DFT results

Task: estimate the r2SCAN meta-GGA result for a Hᵢ center in Ga2 P4 Sn1 Zn1 (space group I4̄, No. 82) (remark: may include the filling of a band).
Answer: E_bind (single H interstitial) -1.71 eV